Calculated properties

With r2SCAN with HSE06's shift, we obtain for glassy Ti0.49Ge0.34Al0.17O1.915 (remark: a learned potential made the glass) a calculated optical band gap (Tauc) of 4.35 eV and a refractive index at 633 nm of 2.018.
With r2SCAN with HSE06's shift, we obtain for glassy HfAlLaOxNy (Hf:Al:La = 90:5:5, O:N = 50:50) (remark: a learned potential made the glass) a calculated optical band gap (Tauc) of 3.34 eV and a refractive index at 633 nm of 2.443.
Calculations on glassy Si0.5B0.36Al0.07P0.07O1.82 with r2SCAN with HSE06's shift (remark: a learned potential made the glass) yield a calculated optical band gap (Tauc) of 7.70 eV and a refractive index at 633 nm of 1.483.
Calculations on glassy Ge0.08As0.28Te0.4Se0.24 with r2SCAN with HSE06's shift (remark: a learned potential made the glass; this method failed a lab check: Tauc gap, between like materials) yield a calculated optical band gap (Tauc) of 0.944 eV.
Calculations on glassy Ge<sub>48</sub>S<sub>38</sub>Te<sub>14</sub> with r2SCAN with HSE06's shift (remark: a learned potential made the glass; this method failed a lab check: Tauc gap, between like materials) yield a calculated optical band gap (Tauc) of 0.800 eV.
Calculations on amorphous Pb50Bi30Ba20 oxide with r2SCAN with HSE06's shift (remark: a learned potential made the glass) yield a calculated optical band gap (Tauc) of 2.71 eV and a refractive index at 633 nm of 2.316.
With r2SCAN with HSE06's shift, we obtain for glassy As0.1Sb0.4P0.15Te0.35 (remark: a learned potential made the glass; this method failed a lab check: Tauc gap, between like materials) a calculated optical band gap (Tauc) of 0.453 eV.
Calculations on glassy Ge0.16Sb0.35Se0.49 with r2SCAN with HSE06's shift (remark: a learned potential made the glass; this method failed a lab check: Tauc gap, between like materials) yield a calculated optical band gap (Tauc) of 0.894 eV.
With r2SCAN with HSE06's shift, we obtain for glassy Ta0.31Ti0.31Si0.17Te0.21O2.155 (remark: a learned potential made the glass) a calculated optical band gap (Tauc) of 4.18 eV and a refractive index at 633 nm of 2.059.
With r2SCAN with HSE06's shift, we obtain for glassy Al0.51Si0.49O1.745 (remark: a learned potential made the glass) a calculated optical band gap (Tauc) of 6.33 eV and a refractive index at 633 nm of 1.570.
Calculations on glassy As0.12Sb0.55Se0.16S0.17 with r2SCAN with HSE06's shift (remark: a learned potential made the glass; this method failed a lab check: Tauc gap, between like materials) yield a calculated optical band gap (Tauc) of 0.457 eV.
Calculations on glassy Ge0.27Te0.28Se0.45 with r2SCAN with HSE06's shift (remark: a learned potential made the glass; this method failed a lab check: Tauc gap, between like materials) yield a calculated optical band gap (Tauc) of 1.18 eV.
Calculations on glassy Ta0.55Hf0.27Al0.18O2.185 with r2SCAN with HSE06's shift (remark: a learned potential made the glass) yield a calculated optical band gap (Tauc) of 4.88 eV and a refractive index at 633 nm of 2.027.
With r2SCAN with HSE06's shift, we obtain for glassy Al0.61La0.27Nb0.12O1.62 (remark: a learned potential made the glass) a calculated optical band gap (Tauc) of 4.67 eV and a refractive index at 633 nm of 1.884.
Calculations on glassy SiAlOxNy (Si:Al = 64:36, O:N = 86:14) with r2SCAN with HSE06's shift (remark: a learned potential made the glass) yield a calculated optical band gap (Tauc) of 6.12 eV and a refractive index at 633 nm of 1.603.
With r2SCAN with HSE06's shift, we obtain for glassy SiAlOxNy (Si:Al = 55:45, O:N = 52:48) (remark: a learned potential made the glass) a calculated optical band gap (Tauc) of 5.07 eV and a refractive index at 633 nm of 1.828.